Calculated properties

With r2SCAN, we obtain for Ca6AgZn5 [Cmmm] a reflection dip wavelength λ_dip of 610 nm and a dip reflectivity R_dip of 46 %.
Calculations on Mg3CuGa3 [C2/m] with r2SCAN yield a reflection dip wavelength λ_dip of 570 nm and a dip reflectivity R_dip of 56 %.